Y2LuAu5 (space group Amm2) by optB88-vdW (remark: doubtful: the cell and its end members may not have kept one structure) → energy of mixing ΔE_mix (reference states: Y₃Au₅ and Lu₃Au₅, both in space group P-62m) -2.585 meV atom⁻¹